We ran DFT-PBEsol on VRuCu2 [P4/mmm] and found that its formation energy is 0.01 eV/atom. We ran evGW0@r2SCAN on YScIn2N4 [Pmm2] (uniaxially strained by -2% along [001]) and found that its calculated band gap is 2.45 eV. When PtFe3 [R-3m] is calculated with EAM (force field), the lowest optical phonon at the zone centre (negative if imaginary) is 56.00 cm⁻¹. We ran optB88-vdW on Ba3CaTe4 [Cmmm] (biaxially strained by +2% in the (001) plane) and found that its energy relative to the unstrained cell is 6.449 meV/atom and its mean in-plane stress, positive in tension is 1.206 GPa. We ran DFT-r2SCAN on Mg6NbV2Pb3 [C2/m] and found that its mean distance from the V site to its 12 nearest neighbours is 3.077 Å. When LaRhAl4Si2 [P4/mmm] is calculated with DFT (LDA), the formation energy is -0.67 eV/atom. We ran vdW-DF-cx on Zr3Te5Se [R3] (in the Pt3Te5Se lattice) and found that its calculated band gap is 0.00 eV. When magnesium thioaluminate [P-42m] is calculated with r2SCAN+D3(BJ), the highest zone-centre vibration of the computed cell is 496.2 cm⁻¹. When BaPtCdSn2 [Imm2] is calculated with MACE-MPA-0 (machine-learned potential) (remark: without LO-TO splitting), the highest zone-center phonon frequency is 158 cm-1. We ran DFT-HSE06 on CdGaAsO [R3m] and found that its volume is 19.7 Å³/atom. When Al2BPAs2 [P3m1] (biaxially strained by +1% in the (0001) plane, cell otherwise fixed) is calculated with DFT-PBEsol, the energy relative to the unstrained cell is 2.149 meV/atom and the mean in-plane stress, positive in tension is 1.818 GPa. When Sn3Si7 [I-4m2] is calculated with MS0, the volume is 23.9 Å³/atom. When Mg2La2Pd [I4/mmm] (in the Mg2Sc2Pd lattice) is calculated with HISS (remark: doubtful), the density of states within about 0.2 eV of the Fermi level is 0.688 states/eV per atom. When GdMoN3 [Cmcm] is calculated with rev-vdW-DF2+U, the net magnetic moment is 1.40 μB/atom. We ran r2SCAN+D4+SOC on Mg2CuAlSe4 [I-42m] (biaxially strained by +1.5% in the (100) plane) and found that its energy relative to the unstrained cell is 1.998 meV/atom and its mean in-plane stress, positive in tension is 0.893 GPa. We ran r2SCAN-L on Ga3Al2AsSb4 [Imm2] (uniaxially strained by -1.5% along [010]) and found that its volume is 27.6 Å³/atom.